Calculated properties

Formula, System, Theory, Remark, Result
"aqueous reaction in which water, with the aid of H3PO4, breaks the Si-Br bond on post-halogen-etch silicon (modeled as the cluster Si(SiH3)3-Br)", "3 additional explicit water molecules, 1 M etchant, associative mechanism", LC-ωPBE-D3(BJ)/SMD//B3LYP-D4, "this method missed its lab check; no saddle was found, so a constrained structure stands in for it", G(TS1) − G(separated reactants) for Si–O formation at 25 °C 34.5 kJ/mol
the aqueous oxidation of the Ge-Si bond of Ge(SiH3)(OH)2-SiH3 (a cluster model of SiGe) by H2O2, "6 further explicit waters, etchant at 1 mol/L, multistep oxidation", PBE0-D3(BJ)/SMD//B3LYP-D4, "this method missed its lab check; in ωB97M-V/SMD it lies below a neighboring minimum, so is no barrier from that side", free energy of TS1 with respect to the isolated reactants at 25 °C (Si–O formation with 2 H transfers) 67.9 kJ/mol; Gibbs free energy of the second transition state (H transfer) relative to the separated reactants at 25 °C 73.5 kJ/mol
"H3PO4-mediated aqueous cleavage of the Si-O bond, deposited-SiO2 cluster model Si(OH)3-OCH3", "3 additional explicit water molecules, 1 M etchant, associative mechanism", ωB97M-V/SMD//B3LYP-D4, "this method missed its lab check; in ωB97M-V/SMD it lies below a neighboring minimum, so is no barrier from that side", G(TS1) − G(separated reactants) for Si–O formation at 25 °C 50.6 kJ/mol; ΔG‡ for Si-O bond cleavage via TS3 measured from the separated reactants at 25 °C 47.8 kJ/mol
"breaking of the Si-P bond of SiF3-PH2 by H2O in water, with SiF3-PH2 as a cluster model of P-doped silicon", "3 additional explicit water molecules, pure water, associative mechanism", ωB97M-V/C-PCM//B3LYP-D4, "this method missed its lab check; no saddle was found, so a constrained structure stands in for it", G(TS1) − G(separated reactants) for Si–O formation at 25 °C 30.7 kJ/mol; Gibbs free energy of TS4 (Si–O bond formation) relative to the separated reactants at 25 °C 14.1 kJ/mol
the aqueous cleavage of the Si-N bond of SiF3-NHCH3 (a cluster model of SiCN) by HF with H3O⁺, "3 further explicit waters, etchant at 1 mol/L, its parts already together, associative path", DLPNO-CCSD(T)/CBS//B3LYP-D4 plus ωB97M-V/SMD solvation, "this method missed its lab check; no saddle was found, so a constrained structure stands in for it; in ωB97M-V/SMD it lies below a neighboring minimum, so is no barrier from that side", G(TS1) − G(separated reactants) for Si–O formation at 25 °C 27.3 kJ/mol
the aqueous cleavage of the Mo-O bond of MoO2(OH)-OMoO2OH (a cluster model of MoO3) by H3PO4, "1 further explicit water, etchant at 1 mol/L, a path on which the metal first binds the new group", LC-ωPBE-D3(BJ)/SMD//B3LYP-D4, "this method missed its lab check; includes the metal's uptake of water; the metal may hold too few waters; forms with a further bridge, which can be much lower, were left out", "G(TS1) − G(separated reactants) for Mo–O formation at 25 °C 3.2 kJ/mol; ΔG(separated reactants → intermediate) at 25 °C, with the bond still intact and a new ligand other than water on the metal -19.8 kJ/mol; Gibbs free energy of TS2 (Mo–O bond cleavage with H transfer) relative to the separated reactants at 25 °C 16.1 kJ/mol; ΔG of the product complex vs. separated reactants (25 °C) 12.4 kJ/mol"
Si-Si cleavage by HF2⁻(aq) in SiGe modeled as the SiH2(OH)-Si(SiH3)2GeH3 cluster, "3 additional explicit water molecules, 1 M etchant, associative mechanism", LC-ωPBE-D3(BJ)/SMD//B3LYP-D4, "this method missed its lab check; no saddle was found, so a constrained structure stands in for it", "G(TS1) − G(separated reactants) for Si–F formation at 25 °C 57.3 kJ/mol; ΔG(TS2, Si–Si cleavage) vs. separated reactants at 25 °C 59.1 kJ/mol"
aqueous-phase oxidation of SiH2(SiH3)-SiH3 (a model cluster for silicon) by HO2⁻ at the Si-Si bond, "multi-step oxidation in 1 M etchant, no added explicit water molecules", PBE0-D3(BJ)/SMD//B3LYP-D4, "this method missed its lab check; no saddle was found, so a constrained structure stands in for it; with so few waters the separated reactants lie too high, so the etchant seems too reactive", G(TS1) − G(separated reactants) for Si–O formation at 25 °C 31.1 kJ/mol
wet-etch step in which aqueous F⁻ breaks the Ta-O bond of the Ta2O5 cluster model TaO(OH)2-OTaO(OH)2, "1 additional explicit water molecule(s), 1 M etchant, pathway starting with coordination of the new group to the metal", ωB97M-V/C-PCM//B3LYP-D4, "this method missed its lab check; in ωB97M-V/SMD it lies below a neighboring minimum, so is no barrier from that side; includes the metal's uptake of water; the metal may hold too few waters; with so few waters the separated reactants lie too high, so the etchant seems too reactive; forms with a further bridge, which can be much lower, were left out", G(TS1) − G(separated reactants) for Ta–F formation at 25 °C -71.9 kJ/mol
wet-etch step in which H3PO4 in water breaks the Ge-O bond of the GeO2 cluster model Ge(OGeH3)(OH)2-OGeH3, "3 additional explicit water molecules, 1 M etchant, associative mechanism", ωB97M-V/C-PCM//B3LYP-D4, "this method missed its lab check; in ωB97M-V/SMD it lies below a neighboring minimum, so is no barrier from that side", "relative Gibbs energy of TS1 (Ge-O bond forming and H transfer, 25 °C, separated reactants taken as zero) 12.9 kJ/mol"
"aqueous cleavage of the Si-C bond of SiF3-CH=CH2 (a cluster model of a low-k film, as made or after a plasma) by F⁻", "3 additional explicit water molecules, 1 M etchant, associative mechanism", DLPNO-CCSD(T)/CBS//B3LYP-D4 plus ωB97M-V/SMD solvation, "this method missed its lab check; no saddle was found, so a constrained structure stands in for it; in ωB97M-V/SMD it lies below a neighboring minimum, so is no barrier from that side", G(TS1) − G(separated reactants) for Si–F formation at 25 °C 31.3 kJ/mol
cleavage of the Si–N bond of the silicon nitride cluster model Si(NHSiH3)2(NH2)-NH2 by H3PO4 in aqueous solution, "3 additional explicit water molecules, 1 M etchant, associative mechanism", LC-ωPBE-D3(BJ)/SMD//B3LYP-D4, "this method missed its lab check; no saddle was found, so a constrained structure stands in for it", G(TS1) − G(separated reactants) for Si–O formation at 25 °C 9.5 kJ/mol
"attack of aqueous F⁻, accompanied by NH4⁺, that breaks the Si–Si bond of the Si cluster model Si(SiH3)3-SiH3", "adduct-free direct pathway, 1 M etchant as a preformed complex, 3 added explicit waters", ωB97M-V/SMD//B3LYP-D4, "this method missed its lab check; no saddle was found, so a constrained structure stands in for it", "ΔG(TS1) vs. separated reactants (Si-F forms, Si-Si breaks, 25 °C) 130.9 kJ/mol"
NH3-mediated water attack that cleaves the Si–O bond of Si(CH3)2(OH)-OSi(OH)3 (a molecular model of a low-κ organosilicate) in aqueous solution, "3 additional explicit water molecules, 1 M etchant, associative mechanism", r²SCAN-D4/SMD//B3LYP-D4, "this method missed its lab check; in ωB97M-V/SMD it lies below a neighboring minimum, so is no barrier from that side", "relative Gibbs energy of TS1 (Si-O bond forming and H transfer, 25 °C, separated reactants taken as zero) 52.9 kJ/mol"
Si–C bond cleavage in the SiC or SiCO cluster model SiF3-C(SiH3)3 by HF2⁻ in aqueous solution, "3 additional explicit water molecules, 1 M etchant, associative mechanism", ωB97M-V/C-PCM//B3LYP-D4, "this method missed its lab check; no saddle was found, so a constrained structure stands in for it", "G(TS1) − G(separated reactants) for Si–F formation at 25 °C 42.4 kJ/mol; Gibbs energy of the third transition state relative to the separated reactants (Si-C breaks, 25 °C) 95.7 kJ/mol"
"Si-O bond cleavage of SiF2-O in ring SiF2O(SiH2O) (strained-SiO2 cluster model) by H2O with H3PO4 assistance, in aqueous solution", "3 additional explicit water molecules, 1 M etchant, associative mechanism", r²SCAN-D4/SMD//B3LYP-D4, "this method missed its lab check; no saddle was found, so a constrained structure stands in for it; in ωB97M-V/SMD it lies below a neighboring minimum, so is no barrier from that side", G(TS1) − G(separated reactants) for Si–O formation at 25 °C 22.1 kJ/mol